compound & case & functional & remark & result \\
\hline
non-crystalline Ga-Zn oxide of metal composition Ga:Zn = 1:5 & Zn atom (bonded to 3 O and 1 H; to 4 O without the defect; 1.76 Å from the defect) at an O vacancy holding one H (charge +1; as H on metal; the missing O was bonded to 1 Ga and 3 Zn; nearest metals Ga at 1.8 Å, Zn at 2.1 Å, Zn at 2.6 Å, Zn at 2.8 Å and Ga at 3.2 Å) & DFT (r2SCAN) & such values missed their lab check; a learned potential made the glass & nuclear quadrupole coupling constant C_Q of ⁶⁷Zn 24.3 MHz; quadrupolar asymmetry parameter η_Q 0.17 \\
amorphous InGaZnO_x (In/Ga/Zn molar ratio 1/4/1) & Zn atom (bonded to 4 O at 1.97 to 2.11 Å), sample 8, generated by quenching, no defect introduced & HSE06 on r2SCAN geometries & such values missed their lab check; a learned potential made the glass & nuclear quadrupole coupling constant C_Q of ⁶⁷Zn -22.3 MHz \\
amorphous In-Ga-Zn oxide (In:Ga:Zn = 1:1:4) & Zn atom (bonded to 4 O; 3.96 Å from the defect) at an O vacancy (charge 0; the missing O was bonded to 1 In and 2 Zn; nearest metals Zn at 1.6 Å, Zn at 1.7 Å, In at 1.8 Å, Zn at 2.8 Å and In at 3.0 Å) & LAK on r2SCAN geometries & such values missed their lab check; a learned potential made the glass & nuclear quadrupole coupling constant C_Q of ⁶⁷Zn -33.6 MHz \\
non-crystalline In-Zn oxide of metal composition In:Zn = 1:5 & Zn atom (bonded to 4 O; 3.77 Å from the defect) at interstitial H (charge -1; as H on metal; nearest metals Zn at 1.6 Å, Zn at 1.6 Å, Zn at 2.6 Å, Zn at 2.7 Å and Zn at 2.9 Å) & HSE06 on r2SCAN geometries & such values missed their lab check; a learned potential made the glass; the structure isn't a minimum in HSE06; usually not the lowest form at this charge; includes a lasting rearrangement of the glass & nuclear quadrupole coupling constant C_Q of ⁶⁷Zn 34.9 MHz \\